DFT results

| compound | space group | case | theory | remark | result |
|---|---|---|---|---|---|
| bare TiN(100) | - | MoCl5 adsorbed on a full inhibitor layer of pyrrole (bound by pyrrole → C4H4N* + ½ H2; 3.9 per nm²), 1.78 nm² cell | transition-state theory on optB88-vdW//r²SCAN+rVV10 | not checked against measurements; with estimated vibrations | Arrhenius activation energy of molecular desorption (400 °C) 1.89 eV; log10 of the rate constant of molecular desorption in s⁻¹ (250 °C) 1.1; log10 of the rate constant of molecular desorption in s⁻¹ (400 °C) 5.1; log10 of the rate constant of molecular desorption in s⁻¹ (550 °C) 7.7 |
| non-polar orthorhombic (Pbcn) HfO2 with Ni on 3.12% of the cation sites and compensating vacancies on 1.56% of the O sites | - | stress-free, one quasi-random Hf31NiO63 cell | r2SCAN | not checked against measurements | energy relative to the polar Pca21 phase 32.9 meV per formula unit |
| O at the asymmetric 31° grain boundary (-5 -3 4)/(-3 2 1) in θ-CuAl2 | - | putative ground state, 5.44 solutes/nm² | PBEsol | not checked against measurements; the solute changed the boundary's structure | segregation energy from its most stable site in bulk CuAl2 (negative if bound) (mean per solute atom) -0.32 eV |
| P21/c ZrO2 with 3.12% of the cations replaced by Mn, charge-balanced by O vacancies at 1.56% site concentration | - | fully relaxed, single Zr31MnO63 SQS | r²SCAN+rVV10 | - | mean static permittivity (at fixed strain) 19.4; lowest principal static permittivity (at fixed strain) 16.2; middle principal static permittivity (at fixed strain) 20.4; highest principal static permittivity (at fixed strain) 21.6 |
| hexagonal gallium mononitride | - | H_i, defect charge of +1 | PBEsol | - | distance from H to N (the nearest N) 1.02 Å; distance from H to Ga (the nearest Ga) 1.90 Å; distance from H to Ga (the 2nd to 4th nearest Ga) 2.40 Å |
| CdI2-type hafnium(IV) sulfide | - | W_Hf | DD-RSH-CAM | - | highest stable charge 2 e; lowest stable charge -1 e |
| amorphous In-Zn oxide (In:Zn = 1:3) | - | Zn atom (bonded to 4 O at 1.93 to 2.34 Å), defect-free, quenched sample 2 | LAK on r²SCAN geometries | such values missed their lab check; a learned potential made the glass | quadrupole coupling C_Q of ⁶⁷Zn 45.8 MHz |
| wurtzite zinc monoxide | P63mc, #186 | F_O | r2SCAN | - | Bader charge of the F atom (defect charge +1) -0.80 e |
| NHNH* → NHN* + H* on Rh(111) | - | - | harmonic transition-state theory on rev-vdW-DF2 | this method missed its lab check on barriers | log10 of the forward rate constant in s⁻¹ (200 °C) 5.8; log10 of the forward rate constant in s⁻¹ (300 °C) 7.1; log10 of the forward rate constant in s⁻¹ (400 °C) 8.0; log10 of the backward rate constant in s⁻¹ (300 °C, per site at unit coverages) 4.3; log10 of the reaction probability per collision from the gas (300 °C) 0.0 |
| 4H-carborundum | - | Ag_Si, 4H polytype, 1×10²⁰ cm⁻³ neutral defects on hexagonal Si sites, 3 unpaired electrons each, within the RTA at 300 K | r²SCAN + T-matrix and Boltzmann transport | this method missed its lab check; leaves out scattering by the defect's spin or reorientation | phonon frequency (below which 50% of the heat is carried) 2.6 THz; phonon mean free path (below which 50% of the heat is carried) 490 nm |
| Al2O3/SiO2/(001) Si heterostructure | - | Si dangling bond (backed by three Si) (charge -1; 0.3 Å into the Si from the Si/SiO2 interface at the channel's lower face; nearest its centre are Si at 0.0 Å, Si at 2.4 Å and Si at 2.4 Å) in a stack | PBEsol on HSE06 geometries | atoms' shifts narrowly missed their lab check; one small model of the interface | initial-state Si 2p binding-energy shift caused by the defect (one atom 4.1 Å from the defect's centre) -0.29 eV; initial-state Si 2p binding-energy shift caused by the defect (one atom 4.2 Å from the defect's centre) -0.22 eV |
| gas-phase reaction In(NMe2)2 → In(NMe2) + NMe2 | - | - | a collision-limit estimate on CCSD(T)//PBE0-D3(BJ) | not checked against measurements; the program warned about an electronic state | log10 of an upper bound on the high-pressure rate constant in s⁻¹ (200 °C) 12.1 |
| Si(100)-(2×1), with one I on each dimer atom | - | etch step (*Si)2(*SiI)SiI + HI(g) → (*Si)2SiI2 + *SiHI (HI breaking the Si-Si dimer bond), 1.18 nm² cell | r²SCAN+rVV10 | includes the strain of a crowded layer | length of the new Si-I bond in the product 2.51 Å; length of the new Si-H bond in the product 1.54 Å |
| loss of I⁻ from CoI2 on gas-phase electron attachment to leave neutral CoI | - | - | ωB97M-V//ωB97X-D3(BJ) | not checked against measurements | thermochemical threshold energy at 0 K -0.18 eV |
| monoclinic ZrO2(-111), hydroxylated (4.5 bridging OH per nm²) | - | reaction O-H* + Hf(OtBu)4 → O-Hf(OtBu)3* + tBuOH (Hf(OtBu)4 = tetrakis(tert-butoxo)hafnium), 1.33 nm² supercell | r²SCAN+rVV10 | this method missed its lab check on barriers; includes a rearrangement of the surface | activation barrier (from the adsorbed state) 0.49 eV |
| an isolated pair of neutral K and Ir atoms | - | lowest electronic state found, head-on collision, by centre-of-mass energy | scalar-relativistic CCSD(T) | not checked against measurements; lacks spin-orbit coupling, which matters here | distance of closest approach (at 1 eV) 1.933 Å; distance of closest approach (at 3 eV) 1.765 Å; distance of closest approach (at 10 eV) 1.549 Å; distance of closest approach (at 30 eV) 1.331 Å; distance of closest approach (at 100 eV) 1.072 Å |